Computed values

Q: What does r2SCAN+rVV10 give for Nb3S4 (C2/m)?
A: The volumetric mass density is 5.43 g/cm3, the energy relative to the most stable decomposition products is 39 meV atom⁻¹, the cohesive energy (E_coh) is 5.93 eV per atom and the total density of states (TDOS) at E_F is 0.20 per eV per atom.

Task: estimate the r2SCAN+U result for SrZnNiO3 (Pmc21).
Answer: volumetric mass density 5.92 g/cm3 and energy relative to the most stable decomposition products 59 meV atom⁻¹

Q: What does r2SCAN+U+rVV10 give for Bi2Co2O5 (I-4)?
A: The volumetric mass density is 7.47 g/cm3 and the energy relative to the most stable decomposition products is 132 meV atom⁻¹.

Measurements on Al2SiO5 (andalusite, Pnnm) find a density of 3.15 g/cm³ (printed as specific gravity).
Q: What does r²SCAN give for Al2SiO5 (C2/m)?
A: The volumetric mass density is 3.69 g/cm3, the energy relative to the most stable decomposition products is 209 meV atom⁻¹ and the cohesive energy (E_coh) is 6.25 eV per atom.

Task: estimate the r²SCAN result for Ti2GaSi (Pmma).
Answer: volumetric mass density 5.20 g/cm3, energy relative to the most stable decomposition products 52 meV atom⁻¹, cohesive energy (E_coh) 4.85 eV per atom and total density of states (TDOS) at E_F 0.64 per eV per atom

Q: What does r2SCAN+rVV10 give for Ta(CN2)N (P42/m)?
A: The volumetric mass density is 5.76 g/cm3, the energy relative to the most stable decomposition products is 132 meV atom⁻¹ and the cohesive energy (E_coh) is 6.67 eV per atom.

Q: What does r²SCAN give for Ti3V2N5 (P4/mmm) (treated as non-magnetic)?
A: The volumetric mass density is 5.74 g/cm3, the cohesive energy (E_coh) is 6.36 eV per atom and the total density of states (TDOS) at E_F is 0.589 per eV per atom.

Task: estimate the r²SCAN result for Hf2TaO4H4 (P21/m).
Answer: volumetric mass density 10.55 g/cm3, energy relative to the most stable decomposition products 174 meV atom⁻¹, cohesive energy (E_coh) 5.71 eV per atom and total density of states (TDOS) at E_F 0.15 per eV per atom